{"formula": "TiTa6W5", "sg": "Immm, #71", "case": "neutral Ti on the Ta site (next to 1 Ti and 7 W), periodic cell with 24 atoms", "xc": "rev-vdW-DF2", "DOS near E_F (about ±0.4 eV) [states/eV per atom]": 0.979}